Calculated properties

1. ZrHf3S5Te3 in P3m1, +2.4% (0001) biaxial strain: r²SCAN+D3(BJ) strain along the (0001) plane normal -1.311 %
2. Zn2PtGe in P63/mmc, -1.5% (0001) biaxial strain: r2SCAN meta-GGA strain along the (0001) plane normal 0.708 %
3. Ac2O3 in P-3m1, -2% biaxial strain in the (0001) plane: HSE06 hybrid DFT strain along the (0001) plane normal 2.359 %
4. NaFeAlH6 in P312, -1.5% biaxial strain in the (0001) plane: HSE06 hybrid DFT strain along the (0001) plane normal 0.933 %
5. SrLaPt2P2 in P-3m1, +2% biaxial strain in the (0001) plane: r2SCAN meta-GGA strain along the (0001) plane normal -1.376 %
6. Hg4MgS2Se3 in R3m, -2.25% (0001) biaxial strain: r2SCAN meta-GGA strain along the (0001) plane normal 2.061 %
7. Bi3SbSeTe5 in R3m, +1% biaxial strain in the (0001) plane: HSE06+D3 strain along the (0001) plane normal -1.123 %
8. LaLiCdAs2 in P3m1, -1.5% biaxial strain in the (0001) plane: HSE06 hybrid DFT strain along the (0001) plane normal 1.017 %
9. CrVZrN3 in P3m1, +1.5% biaxial strain in the (0001) plane: DFT (PBEsol) strain along the (0001) plane normal -1.246 %
10. Pt2HfSe5Te in P3m1, -1.5% (0001) biaxial strain: r²SCAN+rVV10 strain along the (0001) plane normal 2.251 %
11. Zr3NbAl2C2 in P3m1, +2% biaxial strain in the (0001) plane: r2SCAN meta-GGA strain along the (0001) plane normal -1.366 %
12. Ni3Co3Fe in P63/m, -3.6% (0001) biaxial strain: DFT (PBEsol) strain along the (0001) plane normal 2.099 %